Formula  Symmetry  Theory  Shear modulus G [GPa]  Young modulus [GPa]  experiment
TiO2  Fd-3m  r²SCAN  80  197  TiO2 (rutile, P42/mnm): shear modulus 109.48 GPa (single crystal, 298 K, Hill average from single-crystal constants, Brillouin scattering), Young's modulus 277 GPa
hexagonal RbK₂Rh₉In₃Sn₈  #187  r2SCAN+rVV10  16  43  -
tetragonal PbY₄Te₃  #139  r2SCAN+rVV10  37  92  -
monoclinic Tm₂RhGe₂  #12  r²SCAN  59  149  -
hexagonal KCuSe  #194  r2SCAN+rVV10  27  67  -
monoclinic CaLaAl₃O₇  #4  r²SCAN  56  145  -
PbTiI6  P-31c  r2SCAN+rVV10  7  17  -
Li2SnTe3  C2/m  r2SCAN+rVV10  19  46  -
monoclinic Ca₂HfGeO₆  #14  r²SCAN  107  269  -
orthorhombic LiCd₂InSe₂S₂  #26  r2SCAN+rVV10  15  40  -
tetragonal PdPb₂  #140  r²SCAN  19  53  -
rhombohedral La₄Ga₃Si₃ClF  #160  r2SCAN+rVV10  44  108  -
cubic Mg₄Al₆O₁₃  #217  r²SCAN  50  132  -
monoclinic Be₂Te₃O₈  #15  r²SCAN  22  54  -
BiAlWO6  P31c  r²SCAN  60  147  -
tetragonal Ba₇I₂F₁₂  #139  r²SCAN  19  46  -